Q: What does PBEsol give for Ga₂BaAs₂ (P2₁/c) (-4.5% biaxial strain in the (010) plane, other dimensions held) (remark: doubtful)?
A: The E_strained − E_unstrained is 39.87 meV atom⁻¹.

Task: estimate the PBEsol result for AlGa₂YN₄ (Pm) (+1.6% biaxial strain in the (001) plane).
Answer: E_strained − E_unstrained 4.657 meV atom⁻¹ and average in-plane normal stress (+ tensile, − compressive) 3.947 GPa

Q: What does CHGNet 0.3.0 (machine-learned potential) give for a sheet of BiSbSTe₂ (-1% biaxial strain in its plane)?
A: The E_strained − E_unstrained is 0.466 meV atom⁻¹ and the mean normal membrane stress (tension positive) is -0.243 N/m.

Q: What does CHGNet 0.3.0 (machine-learned potential) give for Mo₃W₄N₇ (P6̄m2) (-2.4% biaxial strain in the (11-20) plane)?
A: The E_strained − E_unstrained is 13.48 meV atom⁻¹ and the average in-plane normal stress (+ tensile, − compressive) is -8.121 GPa.